formula; space group; system; method; energy relative to the unstrained structure [meV atom⁻¹]; uniaxial normal stress (compression negative) [GPa]
tantalum niobium nitride (TaNbN₂); P-6m2; +1.5% uniaxial strain along [11-20]; PET-OMat-S (machine-learned potential); 3.983; 7.703